Computed values

[DFT (r2SCAN)] B2 RhAl, element: Rh: mean screening shift of the Rh 3d5/2 core level = 0.38 eV